When the reaction O-H* + Ru(dmbd)(CO)3 → O-Ru(CO)3(dmbd·H)* (Ru(dmbd)(CO)3 = tricarbonyl(2,3-dimethylbutadiene)ruthenium) at a full inhibitor layer of butylphosphonic acid (bound by BuPO3H2 + OH* → PC4H10O3* + H2O; 3.4 per nm²), less one molecule per cell, on a-SiO2 (4.1 OH/nm²) (lateral cell area: 1.45 nm²) is calculated with r²SCAN+rVV10 (remark: an unconfirmed saddle; one patch of a glass that a learned potential made; the slab has a lower form), the reacting H-C distance at the transition state is 1.24 Å, the reacting Ru-O distance at the transition state is 3.11 Å, the reacting O-H distance at the transition state is 1.56 Å and the reacting Ru-C distance at the transition state is 2.37 Å.

We ran r²SCAN+rVV10 on the reaction O-H* + Hf(MeCp)2Me2 → O-Hf(MeCp)2Me* + CH4 (Hf(MeCp)2Me2 = dimethylbis(methylcyclopentadienyl)hafnium) at a full inhibitor layer of acetic acid (bound by AcOH + OH* → C2H3O2* + H2O; 6.7 per nm²), less one molecule per cell, on a-HfO2 (6.7 OH/nm²) (lateral cell area: 1.19 nm²) (remark: a surface atom is drawn up, over an unknown barrier; an unconfirmed saddle; one patch of a glass that a learned potential made) and found that its reacting H-C distance at the transition state is 1.43 Å, its reacting Hf-O distance at the transition state is 2.28 Å, its reacting O-H distance at the transition state is 1.17 Å and its reacting Hf-C distance at the transition state is 2.56 Å.

When the reaction O-H* + Ru(tmm)(CO)3 → O-Ru(CO)3(tmm·H)* (Ru(tmm)(CO)3 = tricarbonyl(trimethylenemethane)ruthenium) at a full inhibitor layer of (dimethylamino)trimethylsilane (bound by SiMe3(NMe2) + H* → SiC3H9* + C2H7N; 2.0 per nm²), less one molecule per cell, on β-Si3N4(0001) with 6.0 OH and 6.0 NH per nm² (1.50 nm² cell) is calculated with r²SCAN+rVV10 (remark: the slab has a lower form), the reacting H-C distance at the transition state is 1.22 Å, the reacting Ru-O distance at the transition state is 3.02 Å, the reacting O-H distance at the transition state is 1.63 Å and the reacting Ru-C distance at the transition state is 2.47 Å.